Simulation summary

Q: What does DFT (PBEsol) give for 1T-nickel ditelluride?
A: The D(E) averaged from about 0.4 eV below to about 0.4 eV above E<sub>F</sub> is 0.538 states/eV per atom.

Task: estimate the DFT (PBEsol) result for PdPtGeSi (space group Pmn21) (2 + 2 superlattice).
Answer: mean interatomic distance between palladium and its 10 nearest neighbouring atoms 2.687 Å

Q: What does PET-OMat-S (machine-learned potential) give for tetragonal BiNaTe<sub>2</sub> (space group I4<sub>1</sub>/amd)?
A: The formation energy is -0.49 eV per atom.

Q: What does DFT (PBEsol) give for tetragonal ordered InP<sub>0.5</sub>Sb<sub>0.5</sub> (space group P-4m2)?
A: The Voigt–Reuss–Hill shear modulus is 24.38 GPa, the Young's modulus (Voigt–Reuss–Hill average) is 63.31 GPa, the stiffness matrix element C11 is 89.93 GPa, the stiffness matrix element C12 is 25.55 GPa, the stiffness matrix element C13 is 40.95 GPa and the stiffness matrix element C33 is 75.60 GPa.

Q: What does DFT (PBE) give for trigonal C<sub>4</sub>Cs<sub>4</sub>PdPt (space group P-3m1) (2/2 SL) (remark: doubtful)?
A: The CBM effective mass is 0.44 m_e.

Q: What does DFT (PBEsol) give for monoclinic GeO<sub>4</sub>Zr (space group Pc) (remark: doubtful)?
A: The directional harmonic mean hole mass ⟨1/m<sub>h</sub>*⟩⁻¹ is 3.040 m_e.

Task: estimate the DFT (PBE) result for cubic Cu<sub>3</sub>NRh (space group Pm-3m).
Answer: mass density 8.831 g/cm³, average nearest-neighbor distance 2.094 Å, lattice parameter a 3.867 Å and mean interatomic distance between rhodium and its 12 nearest neighbouring atoms 2.734 Å

Q: What does AM05 give for CdI2-type cobalt ditelluride?
A: The D(E) averaged from about 0.4 eV below to about 0.4 eV above E<sub>F</sub> is 0.618 states/eV per atom.

Task: estimate the PET-MAD-S 1.6 (machine-learned potential) result for tetragonal ordered Sn<sub>0.75</sub>Ge<sub>0.25</sub> (space group P-4m2).
Answer: formation energy 0.03 eV per atom

Task: estimate the DFT (PBEsol) result for tetragonal Al<sub>2</sub>In<sub>4</sub>NPSb<sub>4</sub> (space group P-4m2) (2/2 SL).
Answer: calculated electronic band gap 0.00 eV

Task: estimate the PBE+D3(BJ) result for a nanosheet of tungsten disulfide.
Answer: calculated electronic band gap 1.93 eV

Task: estimate the HSE06@PBE result for tetragonal CdMgO<sub>4</sub>Zn<sub>2</sub> (space group P4/mmm) (1/1 SL).
Answer: calculated electronic band gap 1.66 eV